We ran RPBE//rev-vdW-DF2 on H adsorbed on the Ir(211) surface with 2.2 preadsorbed EtCp ligands per nm² (in-plane cell area 1.82 nm²) (remark: the same calculation in rev-vdW-DF2 missed its lab check on clean surfaces; the clean surface's cell may differ in width) and found that its coverage-induced change in adsorption energy from the clean surface (positive if weaker) is 0.18 eV.
We ran optB88-vdW//rev-vdW-DF2 on CH₃O adsorbed on the (111) face of rhodium after preadsorption of 1.9 C5H4CH3 groups per nm² (in-plane cell area 1.57 nm²) (remark: the same calculation in rev-vdW-DF2 missed its lab check on clean surfaces; the clean surface's cell may differ in width) and found that its coverage-induced change in adsorption energy from the clean surface (positive if weaker) is 0.12 eV.
When N₂H₄ adsorbed on (CH₃)₃CN-precovered Mo(321) with 3.0 (CH₃)₃CN per nm² (in-plane cell area 1.67 nm²) is calculated with r²SCAN+rVV10//rev-vdW-DF2 (remark: the same calculation in rev-vdW-DF2 missed its lab check on clean surfaces; the layer has a lower arrangement that the search missed; the search may have missed a lower arrangement of the layer; the clean surface's cell may differ in width), the coverage-induced change in adsorption energy from the clean surface (positive if weaker) is 0.26 eV.
We ran rev-vdW-DF2 on CH₂ adsorbed on the (0001) surface of ruthenium precovered with 1.3 dmpd per nm² (1.59 nm² cell, dmpd: 2,4-dimethylpentadienyl) (remark: this method missed its lab check on clean surfaces; the clean surface's cell may differ in width) and found that its coverage-induced change in adsorption energy from the clean surface (positive if weaker) is 0.02 eV.